Within WC, the (100) surface of SrSnS2 [Pmn21] (10.4 Å film) is found to have an electron affinity of 3.29 eV. The (010) surface of CuNiSbS3 [P212121] (11.1 Å film) was studied in r²SCAN, where its electron affinity equals 5.03 eV. A 2D slab of PtS₂ (platinum sulfide) was studied in revTPSS, where its electron affinity equals 4.46 eV. Within HLE17, the (010) surface plane of monoclinic GaAlTe₃ (gallium aluminum telluride) [Cc] (6.3 Å film) is found to have an electron affinity of 5.31 eV. Within HSE, a 2D slab of rhombohedral PbAt₂ [R-3m] (2 layers) is found to have an electron affinity of 3.76 eV. The (010) surface plane of monoclinic ordered Sc₀.₇₅Ga₀.₂₅N [C2/m] (4.7 Å film) was studied in r²SCAN, where its electron affinity equals 2.94 eV. Within GGA-PBEsol, the (001) surface plane of orthorhombic Ba₃GeO [Pnma] (11.2 Å film) is found to have an electron affinity of 1.73 eV. The (010) surface plane of orthorhombic ordered In₀.₅Al₀.₅N [Pna2₁] (10.0 Å film) was studied in TASK, where its electron affinity equals 3.07 eV. Within HSE, a (010)-oriented film of Rb₂NiS₂ (rubidium nickel sulfide) (about 11 Å thick (on the ordered crystal's own axes), with O for the outermost S) is found to have an electron affinity of 1.94 eV. Within GGA-PBEsol, the (11-20) surface plane of trigonal CaCu₂S₂ (calcium copper sulfide) [P-3m1] (11.5 Å film) is found to have an electron affinity of 2.76 eV. The (110) surface plane of tetragonal Sr₃BeN₂O [P4/mmm] (13.2 Å film) was studied in BEEF-vdW, where its electron affinity equals 2.33 eV. Within EV93, the (110) surface of LiYS2 [I41/amd] (9.5 Å film) is found to have an electron affinity of 2.52 eV. Within r²SCAN, a 2D slab of HgI₂ (mercury iodide) is found to have an electron affinity of 4.39 eV. Within GGA-PBEsol, the (110) surface plane of orthorhombic Cu₂CdSiS₂Te₂ [Fmm2] (8.6 Å film) is found to have an electron affinity of 4.88 eV. The (001) surface plane of monoclinic AgSbS₂ [P2/c] (5.4 Å film) was studied in mTASK, where its electron affinity equals 3.43 eV. Within HISS, the (010) surface plane of orthorhombic SrNiF₄ (strontium nickel fluoride) [Cmc2₁] (7.2 Å film) (remark: not the ground state) is found to have an electron affinity of 1.60 eV.